Calculated properties

crystal & symmetry & system & method & smallest-magnitude principal value of the ⁷Li hyperfine tensor [MHz] & intermediate-magnitude principal value of the ⁷Li hyperfine tensor [MHz] & largest-magnitude principal component of the ⁷Li HFC tensor [MHz] \\
\hline
beta-Ga2O3 & C2/m & Ca on Ga's site next to Li on Ga's site, charge -2, spin 1/2, on the Ga site with 4 O at a mean 1.84 Å and the Ga site with 6 O at a mean 2.00 Å, about C1 symmetry, nucleus: Li with 4 O at 1.84 to 1.95 Å, part of the defect, 1.95 Å from the atom with the most spin & HSE & 4.73 & -5.01 & -5.68 \\
wurtzite aluminum nitride & - & Li$_\text{Al}$-Ti$_\text{Al}$ pair, charge -2, spin 1/2, about Cs symmetry, nucleus: Li with 4 N at 1.99 to 2.08 Å, part of the defect, 2.9 Å from the atom with the most spin & HSE & -1.25 & -1.71 & 2.14 \\